Simulation summary

In4GaAlP2As4 [No. 1] | rSCAN (remark: doubtful: it includes the strain energy of another functional's geometry) | E_mix (ref. Ga5AlP2As4 and In5AlP2As4, both R3): 8.642 meV/atom